Relaxed structures from a DFT study of these cases:
- interstitial P in Ni (Fm-3m); ferromagnetic
- a neutral Ni vacancy in Ni (Fm-3m); ferromagnetic
- P trapped at a vacancy in Ni (Fm-3m); ferromagnetic
- P migration by the interstitial mechanism in Ni (Fm-3m); ferromagnetic

They can include metastable forms, forms that only their symmetry keeps from distorting, and reference structures, such as a clean host or a free molecule. Many lattices were held, and may come from another functional. Learned potentials proposed many of the starting structures, and made any amorphous part.

A supercell (108 Ni and 1 P atoms, net moment 66.6 μB), relaxed in RPBE:
109
Lattice="0 -10.6597 0 -10.6597 0 0 0 0 -10.6597" pbc="T T T"
P -8.854 -8.87 -8.888
Ni -6.8 -8.886 -8.881
Ni -3.553 -8.883 -8.883
Ni -0.261 -8.885 -8.882
Ni -5.277 -7.052 -8.883
Ni -1.818 -7.061 -8.883
Ni -8.888 -6.812 -8.882
Ni -7.054 -5.281 -8.883
Ni -3.549 -5.307 -8.883
Ni -0.053 -5.279 -8.883
Ni -8.883 -3.553 -8.883
Ni -5.306 -3.552 -8.883
Ni -1.799 -3.552 -8.883
Ni -7.058 -1.821 -8.883
Ni -3.549 -1.8 -8.883
Ni -0.049 -1.823 -8.883
Ni -8.887 -0.274 -8.882
Ni -5.276 -0.056 -8.883
Ni -1.819 -0.047 -8.883
Ni -5.276 -8.883 -7.05
Ni -1.819 -8.883 -7.06
Ni -7.088 -7.09 -7.09
Ni -3.55 -7.093 -7.093
Ni -0.018 -7.085 -7.086
Ni -8.882 -5.28 -7.053
Ni -5.319 -5.32 -7.095
Ni -1.786 -5.319 -7.094
Ni -7.092 -3.552 -7.093
Ni -3.553 -3.553 -7.097
Ni -0.013 -3.552 -7.093
Ni -8.882 -1.822 -7.057
Ni -5.318 -1.787 -7.094
Ni -1.786 -1.787 -7.094
Ni -7.086 -0.018 -7.088
Ni -3.55 -0.014 -7.093
Ni -0.02 -0.022 -7.084
Ni -8.888 -8.885 -6.826
Ni -7.057 -8.883 -5.284
Ni -3.549 -8.883 -5.306
Ni -0.05 -8.883 -5.282
Ni -8.882 -7.057 -5.283
Ni -5.319 -7.095 -5.32
Ni -1.786 -7.094 -5.32
Ni -7.093 -5.321 -5.321
Ni -3.552 -5.323 -5.323
Ni -0.011 -5.319 -5.319
Ni -8.882 -3.552 -5.306
Ni -5.322 -3.553 -5.323
Ni -1.783 -3.554 -5.322
Ni -7.093 -1.786 -5.32
Ni -3.553 -1.784 -5.322
Ni -0.011 -1.788 -5.319
Ni -8.882 -0.05 -5.282
Ni -5.319 -0.012 -5.32
Ni -1.786 -0.013 -5.319
Ni -8.883 -8.883 -3.553
Ni -5.306 -8.883 -3.553
Ni -1.799 -8.883 -3.554
Ni -7.092 -7.094 -3.554
Ni -3.553 -7.097 -3.553
Ni -0.013 -7.093 -3.554
Ni -8.882 -5.307 -3.554
Ni -5.322 -5.323 -3.553
Ni -1.783 -5.323 -3.553
Ni -7.096 -3.553 -3.553
Ni -3.553 -3.554 -3.553
Ni -0.009 -3.554 -3.553
Ni -8.882 -1.8 -3.554
Ni -5.322 -1.784 -3.553
Ni -1.783 -1.784 -3.553
Ni -7.092 -0.013 -3.553
Ni -3.553 -0.01 -3.553
Ni -0.013 -0.014 -3.554
Ni -7.056 -8.883 -1.824
Ni -3.549 -8.883 -1.8
Ni -0.052 -8.883 -1.826
Ni -8.882 -7.056 -1.824
Ni -5.319 -7.095 -1.786
Ni -1.786 -7.094 -1.786
Ni -7.094 -5.321 -1.786
Ni -3.553 -5.323 -1.784
Ni -0.011 -5.319 -1.788
Ni -8.882 -3.552 -1.799
Ni -5.322 -3.554 -1.783
Ni -1.783 -3.553 -1.784
Ni -7.093 -1.786 -1.786
Ni -3.553 -1.784 -1.784
Ni -0.012 -1.788 -1.788
Ni -8.882 -0.052 -1.825
Ni -5.319 -0.012 -1.787
Ni -1.786 -0.013 -1.788
Ni -8.888 -8.886 -0.288
Ni -5.277 -8.883 -0.054
Ni -8.882 -5.28 -0.052
Ni -1.819 -8.883 -0.046
Ni -7.089 -7.091 -0.015
Ni -3.55 -7.093 -0.013
Ni -0.018 -7.086 -0.02
Ni -5.32 -5.321 -0.012
Ni -1.786 -5.32 -0.013
Ni -7.092 -3.552 -0.013
Ni -3.553 -3.554 -0.01
Ni -0.012 -3.552 -0.014
Ni -8.882 -1.822 -0.048
Ni -5.319 -1.787 -0.012
Ni -1.786 -1.787 -0.013
Ni -7.087 -0.017 -0.018
Ni -3.55 -0.013 -0.013
Ni -0.02 -0.022 -0.023

A supercell (107 Ni and 1 P atoms, net moment 66.7 μB), relaxed in RPBE:
108
Lattice="0 -10.6597 0 -10.6597 0 0 0 0 -10.6597" pbc="T T T"
Ni -7.11 -8.885 -8.884
Ni -3.55 -8.885 -8.884
Ni 0 -8.899 -8.899
Ni -8.884 -7.111 -8.884
Ni -5.33 -7.108 -8.883
Ni -1.776 -7.111 -8.884
Ni -7.107 -5.331 -8.883
Ni -3.552 -5.331 -8.883
Ni 0 -5.331 -8.88
Ni -8.884 -3.551 -8.884
Ni -5.33 -3.553 -8.883
Ni -1.776 -3.551 -8.884
Ni -7.11 -1.777 -8.884
Ni -3.55 -1.777 -8.884
Ni 0 -1.762 -8.899
Ni -8.898 -0.001 -8.898
Ni -5.33 -0.001 -8.88
Ni -1.762 -0.001 -8.899
Ni -8.884 -8.885 -7.11
Ni -5.33 -8.883 -7.108
Ni -1.776 -8.885 -7.11
Ni -7.107 -7.108 -7.107
Ni -3.553 -7.108 -7.107
Ni 0 -7.109 -7.108
Ni -8.883 -5.331 -7.108
Ni -5.33 -5.331 -7.107
Ni -1.777 -5.331 -7.108
Ni -7.107 -3.553 -7.107
Ni -3.552 -3.553 -7.107
Ni 0 -3.553 -7.108
Ni -8.884 -1.777 -7.11
Ni -5.33 -1.778 -7.108
Ni -1.776 -1.777 -7.11
Ni -7.107 -0.001 -7.108
Ni -3.552 -0.001 -7.108
Ni 0 -0.001 -7.089
Ni -7.108 -8.884 -5.33
Ni -3.552 -8.884 -5.33
Ni 0 -8.88 -5.33
Ni -8.883 -7.108 -5.33
Ni -5.33 -7.108 -5.33
Ni -1.777 -7.108 -5.33
Ni -7.107 -5.331 -5.33
Ni -3.552 -5.331 -5.33
Ni 0 -5.331 -5.33
Ni -8.883 -3.553 -5.33
Ni -5.33 -3.553 -5.33
Ni -1.777 -3.553 -5.33
Ni -7.107 -1.778 -5.33
Ni -3.552 -1.778 -5.33
Ni 0 -1.781 -5.33
Ni -8.879 -0.001 -5.33
Ni -5.33 -0.001 -5.33
Ni -1.78 -0.001 -5.33
Ni -8.884 -8.885 -3.55
Ni -5.33 -8.884 -3.552
Ni -1.776 -8.885 -3.55
Ni -7.107 -7.108 -3.553
Ni -3.553 -7.108 -3.553
Ni 0 -7.109 -3.552
Ni -8.883 -5.331 -3.552
Ni -5.33 -5.331 -3.553
Ni -1.777 -5.331 -3.552
Ni -7.107 -3.553 -3.553
Ni -3.552 -3.553 -3.553
Ni 0 -3.553 -3.552
Ni -8.884 -1.777 -3.55
Ni -5.33 -1.778 -3.552
Ni -1.776 -1.777 -3.55
Ni -7.107 -0.001 -3.552
Ni -3.552 -0.001 -3.552
Ni 0 -0.001 -3.571
Ni -7.11 -8.885 -1.776
Ni -3.55 -8.885 -1.776
Ni 0 -8.899 -1.761
Ni -8.884 -7.111 -1.776
Ni -5.33 -7.108 -1.777
Ni -1.776 -7.111 -1.776
Ni -7.107 -5.331 -1.777
Ni -3.552 -5.331 -1.777
Ni 0 -5.331 -1.78
Ni -8.884 -3.551 -1.776
Ni -5.33 -3.553 -1.777
Ni -1.776 -3.551 -1.776
Ni -7.11 -1.777 -1.776
Ni -3.55 -1.777 -1.776
Ni 0 -1.762 -1.762
Ni -8.898 -0.001 -1.762
Ni -5.33 -0.001 -1.78
Ni -1.762 -0.001 -1.762
Ni -8.898 -8.899 0
Ni -5.33 -8.88 0
Ni -1.762 -8.899 0
Ni -7.107 -7.108 0
Ni -3.552 -7.108 0
Ni 0 -7.09 0
Ni -8.879 -5.331 0
Ni -5.33 -5.331 0
Ni -1.78 -5.331 0
Ni -7.108 -3.553 0
Ni -3.552 -3.553 0
Ni 0 -3.571 0
Ni -8.898 -1.762 0
Ni -5.33 -1.781 0
Ni -1.762 -1.763 0
Ni -7.089 -0.001 0
Ni -3.571 -0.001 0
P 0 -0.001 0
